Simulation summary

Crystal	Symmetry	Method	Result
Y2Pd5Zn5	Pmmm	r2SCAN	Drude plasma frequency 5.10 eV; root-mean-square Fermi velocity 6.11 ×10⁵ m/s; ρλ 12.6 ×10⁻¹⁶ Ω m²; smallest principal plasma frequency 4.37 eV; max. plasma freq. 6.23 eV; resistivity × MFP along the best axis 8.62 ×10⁻¹⁶ Ω m²
barium selenate	Pnma	r2SCAN+SOC	r2SCAN Eg w/ SOC 4.88 eV
LaRh2GaSn	P4/nmm	r2SCAN	atomic volume 20.4 Å³/atom
YPtCuGe2	I-4m2	r2SCAN	Y 4d contribution to N(EF) in states per eV per Y atom 0.50; Pt 5d contribution to N(EF) in states per eV per Pt atom 0.26; Cu 3d contribution to N(EF) in states per eV per Cu atom 0.13; Ge 4s contribution to N(EF) in states per eV per Ge atom 0.040; Ge 4p contribution to N(EF) in states per eV per Ge atom 0.26
CsAgAmTe3	Cmcm	r2SCAN+rVV10	atomic volume 35.8 Å³/atom
La2Cu4ZnAl3	P-4m2	r2SCAN	reflectance dip wavelength 520 nm; reflectance at the dip 49 %
SrAg2SiF8	P2/m	r2SCAN	Vzz(Ag) 10.8 ×10²¹ V/m²; ηQ(Ag) 0.09; Vzz(Sr) 7.89 ×10²¹ V/m²; ηQ(Sr) 0.97; abs(CQ) for Sr 58.2 MHz; max. NQR freq. (Sr) 8.92 MHz
Li2O2	P-62m	r2SCAN shifted to the HSE06 gap	refractive index for 589 nm light polarised normal to the c axis 1.51; c-axis refractive index at 589 nm 1.88
Sc4NbRh5	P4/mmm	r2SCAN	Sc 3d contribution to N(EF) in states per eV per Sc atom 0.25; Nb 4d contribution to N(EF) in states per eV per Nb atom 1.65; Rh 4d contribution to N(EF) in states per eV per Rh atom 0.45
K3TlNp2S6	C2/m	r2SCAN+rVV10	effective hole mass along the crystallographic c axis 1.1 m0; effective hole mass parallel to b 1.9 m0; effective mass of holes normal to the (100) plane 36 m0
CaLaAgS3	Pnma	r2SCAN	nearest-neighbour Ag–S distance 2.48 Å; nearest-neighbour Ca–S distance 2.84 Å; nearest-neighbour La–S distance 2.86 Å
TiVRuSn	F-43m	r2SCAN	atomic volume 15.9 Å³/atom